Computed values

| compound | symmetry | case | method | remark | result |
|---|---|---|---|---|---|
| orthorhombic LaZn2GaAl | Imm2 | - | MACE-MPA-0 (machine-learned potential) | - | lowest optical-branch frequency at the BZ center (negative for an imaginary mode) 67.11 cm-1 |
| RbLi2BrCl2 | Immm | - | DFT-PBEsol | - | lowest optical-branch frequency at the BZ center (negative for an imaginary mode) 46.06 cm-1; mean electronic dielectric constant ε∞ 2.817; mean long-wavelength refractive index 1.679 |
| cubic MgNbRuAl | F-43m | - | vdW-DF | - | lowest optical-branch frequency at the BZ center (negative for an imaginary mode) 172.4 cm-1 |
| rhombohedral Sc3C | R-3c | - | SevenNet-l3i5 (machine-learned potential) | - | lowest optical-branch frequency at the BZ center (negative for an imaginary mode) 111.7 cm-1 |
| orthorhombic ordered Mg0.5Hg0.25Zn0.25Se0.25Te0.75 | Pmm2 | - | DFT-PBEsol | - | lowest optical-branch frequency at the BZ center (negative for an imaginary mode) 26.24 cm-1 |
| monoclinic Sr3Ga2As4 | C2/m | - | PET-OMAD-S (machine-learned potential) | - | lowest optical-branch frequency at the BZ center (negative for an imaginary mode) 51.71 cm-1 |
| monoclinic Ta4Mo3 | C2/m | - | MACE-MPA-0 (machine-learned potential) | - | lowest optical-branch frequency at the BZ center (negative for an imaginary mode) 96.24 cm-1 |
| hexagonal VCo7 | P-6m2 | - | DFT (r2SCAN) | doubtful: the result may have an error that comes from the set-up or the analysis | lowest optical-branch frequency at the BZ center (negative for an imaginary mode) 45.19 cm-1 |
| Lu | P63/mmc | +1.5% uniaxial strain along [11-20] | vdW-DF2 | - | lowest optical-branch frequency at the BZ center (negative for an imaginary mode) 68.25 cm-1 |
| trigonal ordered Ga0.5Al0.5P0.5Sb0.5 | P3m1 | +3.38% shear strain between [0001] and [11-20] | DFT (r2SCAN) | - | lowest optical-branch frequency at the BZ center (negative for an imaginary mode) 56.48 cm-1 |
| monoclinic Ca2UAs2O10 | C2/m | - | DFT-PBEsol | - | lowest optical-branch frequency at the BZ center (negative for an imaginary mode) 18.50 cm-1; mean electronic dielectric constant ε∞ 3.600; mean long-wavelength refractive index 1.897 |
| rhombohedral Ca4ZnPb2 | R-3m | - | PET-MAD-S 1.6 (machine-learned potential) | - | lowest optical-branch frequency at the BZ center (negative for an imaginary mode) 52.01 cm-1 |
| tetragonal MnFe2Pt2Co5 | P4/mmm | - | MACE-MPA-0 (machine-learned potential) | - | lowest optical-branch frequency at the BZ center (negative for an imaginary mode) 60.30 cm-1 |
| BaSrCr4O8 | P-31m | - | PET-OMat-S (machine-learned potential) | - | lowest optical-branch frequency at the BZ center (negative for an imaginary mode) -133.6 cm-1 |
| TlUF6 | R-3 | - | LDA+U | doubtful | lowest optical-branch frequency at the BZ center (negative for an imaginary mode) 48.87 cm-1 |
| tetragonal CuPbSeF | P4/nmm | - | DFT-PBEsol | - | lowest optical-branch frequency at the BZ center (negative for an imaginary mode) 36.88 cm-1 |
| trigonal V2C | P-3m1 | on the lattice of Ta2C | DFT-PBEsol | - | lowest optical-branch frequency at the BZ center (negative for an imaginary mode) 176.3 cm-1 |
| rhombohedral ordered In0.5Al0.5Sb | R3m | -2% biaxial strain in the (0001) plane | DFT (r2SCAN) | - | lowest optical-branch frequency at the BZ center (negative for an imaginary mode) 41.32 cm-1 |
| tetragonal Ta6WPd | I4/mmm | - | hybrid DFT (HSE06) | - | lowest optical-branch frequency at the BZ center (negative for an imaginary mode) 115.6 cm-1 |
| triclinic C18H10Cl2 | P-1 | at 6 GPa | rVV10 | doubtful: the cell isn't fully relaxed | lowest optical-branch frequency at the BZ center (negative for an imaginary mode) 33.18 cm-1 |
| rhombohedral NaAg2InCl6 | R3 | - | DFT-PBEsol | - | lowest optical-branch frequency at the BZ center (negative for an imaginary mode) 39.14 cm-1; mean electronic dielectric constant ε∞ 3.804; mean long-wavelength refractive index 1.950 |
| IrNiP | P4/nmm | - | MACE-MPA-0 (machine-learned potential) | - | lowest optical-branch frequency at the BZ center (negative for an imaginary mode) 41.29 cm-1 |
| rhombohedral CuCr2SnO6 | R3 | - | SevenNet-0 (machine-learned potential) | - | lowest optical-branch frequency at the BZ center (negative for an imaginary mode) 64.91 cm-1 |
| rhombohedral AgIn2F7 | R-3m | - | SevenNet-0 (machine-learned potential) | - | lowest optical-branch frequency at the BZ center (negative for an imaginary mode) 43.90 cm-1 |
| tetragonal MgZr4N5 | I4/m | - | DFT-PBEsol | - | lowest optical-branch frequency at the BZ center (negative for an imaginary mode) 186.0 cm-1 |
| tetragonal Mg2ZrCu | I4/mmm | - | PET-OMat-S (machine-learned potential) | - | lowest optical-branch frequency at the BZ center (negative for an imaginary mode) 68.72 cm-1 |
| rhombohedral Nb3Mo3SiGe | R3 | - | PET-OMAD-S (machine-learned potential) | - | lowest optical-branch frequency at the BZ center (negative for an imaginary mode) 136.4 cm-1 |
| tetragonal MgSc2Fe | P4/mmm | +2% biaxial strain in the (001) plane | hybrid DFT (HSE06) | - | lowest optical-branch frequency at the BZ center (negative for an imaginary mode) 158.9 cm-1 |
| tetragonal In2AlP2As | I4/mmm | - | BEEF-vdW | - | lowest optical-branch frequency at the BZ center (negative for an imaginary mode) 52.56 cm-1 |
| Ti2Ru3Ni2Al3 | P4mm | - | PET-OMat-S (machine-learned potential) | - | lowest optical-branch frequency at the BZ center (negative for an imaginary mode) 72.62 cm-1 |
| triclinic C18H12N6NiS4 | P-1 | at 1 GPa | rVV10 | - | lowest optical-branch frequency at the BZ center (negative for an imaginary mode) 49.26 cm-1 |
| tetragonal Tl3NbO4 | I-42m | - | DFT (LDA) | - | lowest optical-branch frequency at the BZ center (negative for an imaginary mode) -75.98 cm-1 |